- SrAg2Ga in P63/mmc: DFT (r2SCAN) states at the Fermi level 0.45 per eV per atom